Crystal & Space group & Case & Method & Result \\
\hline
Zr4ZnN3 & P63/mmc & neutral Zn interstitial, 48-atom cell & PBEsol & density of states within about 0.4 eV of the Fermi level 0.339 states/eV per atom \\
Y8Sb3PTe4 & R-3m & - & LDA & density of states within about 0.4 eV of the Fermi level 0.407 states/eV per atom \\
Ca$_2$NSbZn & P4/mmm, tetragonal & - & LDA (VWN) & density of states within about 0.4 eV of the Fermi level 0.123 states/eV per atom \\
Mo$_2$W$_5$ & R$\bar{3}$m, rhombohedral & - & HSE06 & density of states within about 0.4 eV of the Fermi level 0.363 states/eV per atom \\
Co$_2$FeMn$_2$Ni$_7$ & P4mm, tetragonal & - & PBEsol & density of states within about 0.4 eV of the Fermi level 1.139 states/eV per atom; spin polarisation near the Fermi level 5.19 %; largest spin moment on one atom 3.056 μB \\
Bi$_3$La$_8$SeTe$_4$ & R$\bar{3}$m, rhombohedral & neutral Va$_{La}$ (next to 3 Bi and 3 Te), 32-atom supercell & optB86b-vdW & density of states within about 0.4 eV of the Fermi level 0.532 states/eV per atom \\
AlNbZn$_2$ & P4/mmm, tetragonal & neutral N$_{i}$, 32-atom supercell & vdW-DF-cx & density of states within about 0.4 eV of the Fermi level 0.294 states/eV per atom \\
AsC$_2$InTa$_4$ & P$\bar{6}$m2, hexagonal & neutral Va$_{In}$, 32-atom supercell & HSEsol & density of states within about 0.4 eV of the Fermi level 0.302 states/eV per atom \\